DFT-PBEsol predicts that a neutral selenium vacancy (VSe) (next to 2 Bi and 1 Sb) in a sheet of BiSbSe$_{2}$Te (supercell of 20 atoms) has a VBM depth below vacuum of 5.06 eV. r2SCAN+rVV10 predicts that a sheet of BiSbTe3 (R3m) (2 layers) (remark: doubtful) has a VBM depth below vacuum of 4.86 eV. DFT (LDA) gives a neutral tungsten vacancy (VW) (next to 8 W) in tetragonal Nb$_{2}$W$_{3}$ (I4/mmm) (25-atom host supercell, W-rich regime) (remark: doubtful: it includes the strain energy of another functional's geometry) an E$_{form}$ of 4.94 eV. DFT-PBEsol predicts that tetragonal VMoC (I$\bar{4}$m2) has a DOS near E$_{F}$ (about ±0.4 eV) of 0.726 states/eV per atom. DFT-r2SCAN gives a neutral aluminum interstitial ($\mathrm{Al_{i}}$) in rhombohedral Al$_{2}$NP (R3m) (supercell of 28 atoms) a greatest distance moved by any host atom of 0.695 angstrom. DFT-PBEsol predicts that a sheet of NbWS4 (Cm) (3 layers) has a DOS near E$_{F}$ (about ±0.2 eV) of 0.473 states/eV per atom. DFT-PBE gives the (100) surface of W2MoSi6 (C2/m) (17.8 Å film) a mean nearest-neighbor separation of 2.543 angstrom, a distance between the top and bottom atomic planes of the slab of 17.29 angstrom and a min. internuclear distance of 2.357 angstrom. PET-OMat-S (machine-learned potential) predicts that tetragonal BaZn$_{2}$Ga$_{2}$ (P4/nmm) has a mean atomic volume of 22.9 Å3/atom. PET-OMat-S+D3(BJ) (machine-learned potential) predicts that monoclinic ordered YSc$_{0.5}$Al$_{0.5}$N$_{2}$ (P2/m) has a formation energy from the elements of -1.67 eV atom⁻¹. DFT-PBEsol predicts that a tin-on-aluminum substitution (SnAl) in cubic ordered Ga$_{0.5}$Al$_{0.5}$As (F$\bar{4}$3m) (12.5% Sn doping) has an a-axis length of 11.42 angstrom, an average bond length at the dopant site (4 nearest neighbors) of 2.628 angstrom and a relative variation of the volume per atom of 1.927 %. PET-OMat-S (machine-learned potential) predicts that hexagonal Fe$_{6}$PtNi (P$\bar{6}$m2) has a mean atomic volume of 11.7 Å3/atom. DFT (LDA) predicts that A15 V$_{3}$Co has a DOS near E$_{F}$ (about ±0.4 eV) of 0.993 states/eV per atom. MACE-MPA-0+D3(BJ) (machine-learned potential) predicts that rhombohedral BeSnAs$_{2}$ (R3m) (remark: without LO-TO splitting) has an ω$_{max}$(Γ) of 425 cm⁻¹. DFT (LDA) predicts that monoclinic PdNi (C2/m) has a magnetic moment per atom of 0.52 μ_B/atom. SCAN predicts that an ultrathin sheet of InSb$_{3}$Se$_{4}$TeS (remark: doubtful: it includes the strain energy of another functional's geometry) has a formation energy from the elements of -0.25 eV atom⁻¹. DFT-PBEsol gives the (101) surface of Zr4AuP (P4/mcc) (8.3 Å film) a work function of 3.63 eV. PBE+D3(BJ) predicts that trigonal ordered Ta$_{0.25}$Nb$_{0.75}$SSe (P3m1) has a formation energy from the elements of -1.00 eV atom⁻¹. DFT-PBEsol gives the (100) face of monoclinic ordered Sc$_{0.8}$In$_{0.2}$N (C2/m) (film thickness 4.6 Å) a work function of 3.66 eV. DFT-PBE predicts that Ti7CN6 (R-3m) has a DOS near E$_{F}$ (about ±0.4 eV) of 0.379 states/eV per atom. SevenNet-l3i5 (machine-learned potential) gives monoclinic ordered In$_{0.75}$Al$_{0.125}$Ga$_{0.125}$N (Cm) a mean atomic volume of 14.7 Å3/atom. DFT-PBE gives the (111) surface of Al (Fm-3m) (21.0 Å film) a mean nearest-neighbor separation of 2.858 angstrom, a distance between the top and bottom atomic planes of the slab of 18.81 angstrom and a min. internuclear distance of 2.858 angstrom. DFT-PBE predicts that bcc indium has an a-axis length of 3.794 angstrom, a density ρ of 6.981 g/cc, a mean nearest-neighbor separation of 3.286 angstrom and a min. internuclear distance of 3.286 angstrom. Experiment gives In (distorted ccp, I4/mmm) a density of 7.31 g/cm³. PET-MAD-S 1.6 (machine-learned potential) predicts that rhombohedral MgLu$_{2}$ (R32) has a formation energy from the elements of 0.04 eV atom⁻¹. DFT-PBE predicts that cubic ordered LiBr$_{0.25}$Cl$_{0.75}$ (Pm$\bar{3}$m) has a Hill-averaged shear modulus G$_{H}$ of 19.40 GPa, a VRH-averaged elastic modulus E of 48.28 GPa, a formation energy referenced to the Fm$\bar{3}$m phases of LiCl and LiBr of 11.67 meV/atom, a VRH Poisson's ratio of 0.244, a longitudinal wave velocity of the polycrystalline aggregate of 4.823 km s⁻¹ and a shear sound speed (polycrystalline) of 2.806 km s⁻¹.